First-principles data

PBEsol run on zinc blende AlAs, +1% biaxial strain in the (111) plane, other dimensions held finished: energy relative to the unstrained structure = 2.447 meV/atom, average in-plane normal stress (+ tensile, − compressive) = 1.712 GPa
MACE-MPA-0+D3(BJ) (machine-learned potential) run on InGaAl3P5 (Imm2), -0.5% biaxial strain in the (001) plane finished: energy relative to the unstrained structure = 0.359 meV/atom, average in-plane normal stress (+ tensile, − compressive) = -0.538 GPa
rVV10 run on HgO (P3221), +4.5% biaxial strain in the (11-20) plane, other dimensions held finished: energy relative to the unstrained structure = 16.30 meV/atom, average in-plane normal stress (+ tensile, − compressive) = 3.099 GPa
HSE06 run on Ag2CuAsTe4 (I-4), +2% biaxial strain in the (110) plane, other dimensions held finished: energy relative to the unstrained structure = 7.069 meV/atom, average in-plane normal stress (+ tensile, − compressive) = 1.804 GPa
rigid-ion Morse (force field) run on ZnAl2O4 spinel (Fd-3m), -2% biaxial strain in the (110) plane finished: energy relative to the unstrained structure = 9.214 meV/atom, average in-plane normal stress (+ tensile, − compressive) = -7.888 GPa
r²SCAN+D3(BJ) run on kesterite Cu2ZnSnSe4 (I-4), -3% uniaxial strain along [001], other dimensions held finished: energy relative to the unstrained structure = 5.878 meV/atom, applied uniaxial stress (σ > 0 for tension) = -2.805 GPa
r²SCAN run on Ga2AsSb (P3m1), +2.4% uniaxial strain along [11-20] finished: energy relative to the unstrained structure = 4.062 meV/atom, applied uniaxial stress (σ > 0 for tension) = 2.152 GPa
PBEsol run on Rb2TlI3 (Immm), +1.5% biaxial strain in the (001) plane finished: energy relative to the unstrained structure = 1.307 meV/atom, average in-plane normal stress (+ tensile, − compressive) = 0.304 GPa